| Compound | System | Theory | Remark | Total cross section for ionization by electron impact at 8 eV [Å²] | Total cross section for ionization by electron impact at 10 eV [Å²] | Total cross section for ionization by electron impact at 12 eV [Å²] |
|---|---|---|---|---|---|---|
| gaseous MoCp(CO)2(NO) | name: dicarbonyl(cyclopentadienyl)(nitrosyl)molybdenum | binary-encounter-Bethe (BEB) theory on Hartree-Fock orbitals with an ωB97M-V threshold | not checked against measurements; its ionization threshold is unsure | 0.0499 | 0.763 | 2.04 |